First-principles data

r2SCAN's bands with HSE06's correction to the gap (with spin-orbit coupling) predicts that CaSrSi (Pnma) (temperature: 900, doping: 20) has a calculated band gap with spin-orbit coupling, negative for an overlap of 0.85 eV.